formula  space group  method  result  measured
RbAgScCl₅  C2/c  r2SCAN+rVV10 shifted to the HSE06 gap  principal refractive index at 589 nm (36° from a) 1.79; RI at 589 nm (51° from the c axis) 1.83; refractive index along the b axis at 589 nm 1.84  -
SrSeO₄  Cmcm  r2SCAN shifted to the HSE06 gap  index of refraction along a at a wavelength of 589 nm 1.67; refractive index along the b axis at 589 nm 1.71; index of refraction for c-polarized light (589 nm) 1.66  -
Bi₃O₂(AsO₄)₂  P1̄  r2SCAN shifted to the HSE06 gap  n (λ = 589 nm, E nearly ⊥ bc) 2.15; RI at 589 nm (8° from the c axis) 2.33; principal refractive index at 589 nm approximately along b* 2.55  -
hexagonal La2O2S  P-3m1  r2SCAN shifted to the HSE06 gap  ordinary refractive index at 589 nm 2.21; index of refraction for c-polarized light (589 nm) 2.23  refractive index = 2.21, refractive index = 2.2 (hexagonal, single crystal)
CaNi₄O₈  R3̄m  r2SCAN+U shifted to the HSE06 gap  ordinary refractive index at 589 nm 2.99; index of refraction for c-polarized light (589 nm) 2.31  -
CeSbBr₆  C2/m  r2SCAN+rVV10 shifted to the HSE06 gap  refractive index along the b axis at 589 nm 1.99; principal refractive index at 589 nm (52° from a) 2.07; RI at 589 nm (35° from the c axis) 2.10  -
SmMg₂H₇  P4₁2₁2  r2SCAN shifted to the HSE06 gap  ordinary refractive index at 589 nm 2.44; index of refraction for c-polarized light (589 nm) 2.48  -
NiPd₂F₉  P321  r2SCAN+U shifted to the HSE06 gap  ordinary refractive index at 589 nm 1.42; index of refraction for c-polarized light (589 nm) 0.86  -
Rb₄Sb₂S₅  Cm  r2SCAN+rVV10 shifted to the HSE06 gap  principal refractive index at 589 nm (8° from a) 2.05; refractive index n for 589 nm light polarised almost normal to the a–b plane 2.16; refractive index along the b axis at 589 nm 2.20  -
CsInNpBr₆  P312  r2SCAN+rVV10 shifted to the HSE06 gap  ordinary refractive index at 589 nm 1.02; index of refraction for c-polarized light (589 nm) 1.86  -
C₉H₅N₃S  P1̄  r2SCAN+rVV10 shifted to the HSE06 gap  real part of the refractive index at 589 nm with the electric field 26° off the b axis 1.57; principal refractive index at 589 nm (12° from a) 2.13; RI at 589 nm (47° from the c axis) 2.52  -
FrNaHgF6  P312  r2SCAN shifted to the HSE06 gap  ordinary refractive index at 589 nm 1.77; index of refraction for c-polarized light (589 nm) 1.78  -